A V_{Nb}[0] center (site 1 of 2) in K3TaNb2O9 (space group P4mm) (30-atom cell) was studied in PBE (remark: doubtful), where its total magnetic moment per cell equals 2.941 μB.

A (101) film of AgAu (about 10 Å thick ({111} on the underlying cubic axes), with Pt for the outermost Ag) was studied in PBE, where its average nearest-neighbor distance ⟨dNN⟩ equals 2.855 Å, its geometric thickness (center to center of the outermost atoms) equals 7.197 Å and its separation between a replacement atom and the closest atom in the rest of the thin film equals 2.819 Å.

The (10-10) surface of Hf2ZrC3 (space group P-3m1) (11.4 Å film) was studied in optB88-vdW (remark: doubtful: it includes the strain energy of another functional's geometry), where its surface energy equals 4.09 J/m².

Ca2SrPBi (space group P4/mmm) was studied in PBE, where its mean atomic volume equals 32.6 Å3/atom.

Within PBE, the (100) Th2S3-type Ti2O3 surface (space group Pnma) (3.9 Å film) is found to have a surface energy of 0.93 J/m².

Within r²SCAN, Co3S4 (space group Fd-3m) is found to have a DOS within ~0.4 eV of EF of 0.674 states/eV per atom.

A N_{O} center (next to 1 W) in ordered W0.5Mo0.5O3 (space group P4cc) (1 in 24) was studied in PBEsol, where its ΔE_sub equals 4.78 eV.

Within PET-OMat-S (machine-learned potential), a Ge_{Si} center (next to 3 Mo, 5 Si and 2 W) in ordered W0.5Mo0.5Si2 (space group Imma) (1 in 24) is found to have a ΔE_sub of 0.73 eV.

MgZnAl4O8 (space group F-43m) was studied in HSE06@PBE, where its calculated E_gap equals 6.37 eV.

Within PBE, a V_{La}[0] center in LaAuGe (space group P63mc) (24-atom cell) is found to have an average outward displacement of the defect's nearest neighbors of -0.039 Å and a maximum host-atom displacement Δr_max of 0.139 Å.

Within r²SCAN, Ba2SrHf2TiO9 (space group Cmmm) is found to have a ΔHf of -3.64 eV/atom.

Within LDA, the (11-20) AgAl surface (space group P-6m2) (5.9 Å film) (remark: doubtful: it includes the strain energy of another functional's geometry) is found to have a surface energy of 1.03 J/m².